hexagonal Mg(0001) on top of orthorhombic Al2TiO5(010) was studied in r2SCAN+rVV10 (remark: this method failed a lab check: work of separation), where its work per unit area to separate the interface into two free surfaces equals 0.957 J/m².
Within HSE06 + spin-orbit coupling, In0.5Ga0.5P/In0.3125Al0.6875As0.625P0.375 on GaAs(001) is found to have a conduction band discontinuity ΔE_c (positive if higher in In0.3125Al0.6875As0.625P0.375) of 0.0175 eV, a valence band discontinuity ΔE_v (positive if higher in In0.5Ga0.5P) of -0.0330 eV, a theoretical band gap of In0.5Ga0.5P of 1.94 eV and a theoretical band gap of In0.3125Al0.6875As0.625P0.375 of 1.92 eV.
Within r2SCAN+rVV10 with HSE06 band edges, F-43m InAs(110) on P63/mmc BN(0001) is found to have a valence band discontinuity ΔE_v (positive if higher in InAs) of 1.64 eV and a conduction band discontinuity ΔE_c (positive if higher in InAs) of -3.59 eV.
Within r2SCAN+rVV10 with HSE06 band edges, CdCl2 on ZrSeS (remark: this method failed a lab check: barrier for holes) is found to have a valence band discontinuity ΔE_v (positive if higher in ZrSeS) of 2.65 eV.
Within r2SCAN+rVV10, Pbcn Mo2C(010) on P-6m2 WC(11-20) is found to have a work per unit area to separate the interface into two free surfaces of 5.65 J/m², a shortest interatomic distance across the interface of 2.05 Å and a contact potential difference V_CPD of -0.402 eV.
Within r2SCAN+rVV10, body-centered cubic V(100) on top of tetragonal Ta2B(001) is found to have a work per unit area to separate the interface into two free surfaces of 5.70 J/m², a shortest interatomic distance across the interface of 2.29 Å and a contact potential difference V_CPD of -1.37 eV.
cubic GaSb(110) on top of rhombohedral BaTiF6(01-12) was studied in r2SCAN+rVV10, where its work per unit area to separate the interface into two free surfaces equals 0.181 J/m², its shortest interatomic distance across the interface equals 2.04 Å and its interface dipole Δ equals 0.397 eV.
an orthorhombic InBr(110)/orthorhombic La2TiO5(100) junction, lattice match 2 was studied in r2SCAN+rVV10 with HSE06 band edges, where its valence band discontinuity ΔE_v (positive if higher in InBr) equals 3.13 eV and its conduction band discontinuity ΔE_c (positive if higher in InBr) equals -0.655 eV.
Within r2SCAN+rVV10 with HSE06 band edges, the Au(110)–monolayer MoSe2 interface (remark: this method failed a lab check: a barrier's change between two contacts, against spectra) is found to have an E_c − E_F at the interface of 0.570 eV and an E_F − E_v at the interface of 1.24 eV.
a WSi2/GaSb(100) stack was studied in r2SCAN with HSE06 band edges (remark: this method failed a lab check: a barrier's change between two contacts on one III–V crystal; this method failed a lab check: a barrier's change between two nitrides or other such compounds on Si or Ge), where its E_c − E_F at the interface equals 0.402 eV and its E_F − E_v at the interface equals 0.135 eV.
B1 ErAs(100) on top of tetragonal V8N(100), lattice match 2 was studied in r2SCAN+rVV10, where its work per unit area to separate the interface into two free surfaces equals 2.79 J/m², its shortest interatomic distance across the interface equals 2.43 Å and its contact potential difference V_CPD equals -0.762 eV.
Within r2SCAN+rVV10, D03 Fe3Si(111) on top of trigonal AgScSe2(0001) is found to have a shortest interatomic distance across the interface of 2.54 Å and an interface dipole Δ of 0.549 eV.
Within r2SCAN+rVV10 with HSE06 band edges, monoclinic CuAl(11-2) deposited on cubic RbI(100) (remark: this method failed a lab check: a barrier's change between two metals on one substrate) is found to have an E_c − E_F at the interface of 1.64 eV and an E_F − E_v at the interface of 2.96 eV.
Within r2SCAN+rVV10, orthorhombic CuSe2(010) on top of orthorhombic Ba2ZnAs2(110) is found to have a shortest interatomic distance across the interface of 2.39 Å and an interface dipole Δ of 2.71 eV.
Within r2SCAN+rVV10 with HSE06 band edges, Ir(111) on ZrO2(101) (tetragonal zirconia structure) is found to have an E_c − E_F at the interface of 2.42 eV.
Within HSE06 + spin-orbit coupling, the interface of In0.125Al0.8125Ga0.0625N with Al0.875Ga0.125N (substrate: AlN(10−10)) (remark: this method failed a lab check: barrier for holes) is found to have a valence band discontinuity ΔE_v (positive if higher in In0.125Al0.8125Ga0.0625N) of 0.198 eV.
Within r2SCAN+rVV10, I4/mcm TlInSe2(100) on Pmn21 Ag3PSe4(010) is found to have a work per unit area to separate the interface into two free surfaces of 0.323 J/m², a shortest interatomic distance across the interface of 2.87 Å and an interface dipole Δ of -0.179 eV.
tetragonal GeO2(100) on top of cubic Bi4Si3O12(110) was studied in r2SCAN+rVV10, where its work per unit area to separate the interface into two free surfaces equals 0.775 J/m², its shortest interatomic distance across the interface equals 1.80 Å and its interface dipole Δ equals 1.12 eV.
Na on CdSe(000-1) was studied in r2SCAN meta-GGA, where its interface energy equals -2.70 J/m².
cubic BaMoO3(100) on top of C49 ZrSi2(010) was studied in r2SCAN+rVV10, where its work per unit area to separate the interface into two free surfaces equals 3.14 J/m² and its shortest interatomic distance across the interface equals 2.09 Å.
Within r2SCAN+rVV10 with HSE06 band edges, In2Se3-tet on SbI3 is found to have a conduction band discontinuity ΔE_c (positive if higher in In2Se3-tet) of 0.0341 eV.
fcc Cu(110) deposited on cubic SrZrO3(110), lattice match 2 was studied in r2SCAN+rVV10 with HSE06 band edges (remark: this method failed a lab check: a barrier's change between two metals on one substrate), where its E_c − E_F at the interface equals 1.12 eV and its E_F − E_v at the interface equals 3.73 eV.
Within r2SCAN+rVV10, Fm-3m Ag(110) on C2/c YNbO4(010) (remark: this method failed a lab check: work of separation) is found to have a work per unit area to separate the interface into two free surfaces of 0.555 J/m².
F-43m ZnS(111)A on P-3m1 Nd2O3(0001) was studied in r2SCAN+rVV10, where its work per unit area to separate the interface into two free surfaces equals 1.27 J/m², its shortest interatomic distance across the interface equals 2.03 Å and its interface dipole Δ equals 0.559 eV.
Within r2SCAN+rVV10, rhombohedral RhF3(10-14) on top of cubic CaO(100) is found to have a work per unit area to separate the interface into two free surfaces of 1.36 J/m², a shortest interatomic distance across the interface of 1.99 Å and an interface dipole Δ of 3.42 eV.
Within r2SCAN+rVV10, orthorhombic RuP2(010) on top of monoclinic ScAl3N4(010) [wurtzite (11-20)] is found to have a work per unit area to separate the interface into two free surfaces of 1.72 J/m², a shortest interatomic distance across the interface of 1.71 Å and an interface dipole Δ of 2.06 eV.
the interface of Al0.9375Ga0.0625N with GaN (substrate: Al0.6875Ga0.3125N(0001)) was studied in HSE06 + spin-orbit coupling, where its conduction band discontinuity ΔE_c (positive if higher in GaN) equals -1.27 eV, its theoretical band gap of Al0.9375Ga0.0625N equals 5.30 eV and its theoretical band gap of GaN equals 3.30 eV.
Within r2SCAN+rVV10 with HSE06 band edges, a t-ZrO2(100)/TiO2(112) (I4_1/amd) junction is found to have a valence band discontinuity ΔE_v (positive if higher in ZrO2) of 0.441 eV and a conduction band discontinuity ΔE_c (positive if higher in ZrO2) of 2.54 eV.
Within r2SCAN+rVV10, cubic MgS(100) on top of spinel MgSc2S4(110) is found to have a work per unit area to separate the interface into two free surfaces of 0.468 J/m², a shortest interatomic distance across the interface of 2.55 Å and an interface dipole Δ of -0.313 eV.
Within r2SCAN+rVV10 with HSE06 band edges, an orthorhombic SrSnO3(010)/orthorhombic perovskite KNbO3(100) junction is found to have a valence band discontinuity ΔE_v (positive if higher in SrSnO3) of 0.876 eV and a conduction band discontinuity ΔE_c (positive if higher in SrSnO3) of 1.16 eV.
the interface of AlSb with Hg0.1875Zn0.5Mg0.3125S0.1875Te0.8125 (substrate: AlSb(110)) was studied in HSE06 + spin-orbit coupling, where its valence band discontinuity ΔE_v (positive if higher in AlSb) equals 0.580 eV, its theoretical band gap of AlSb equals 1.54 eV and its theoretical band gap of Hg0.1875Zn0.5Mg0.3125S0.1875Te0.8125 equals 1.47 eV.
Pnma GeSe(100) on Fm-3m PbSe(111) was studied in r2SCAN+rVV10, where its work per unit area to separate the interface into two free surfaces equals 0.367 J/m², its shortest interatomic distance across the interface equals 3.31 Å and its interface dipole Δ equals 0.0198 eV.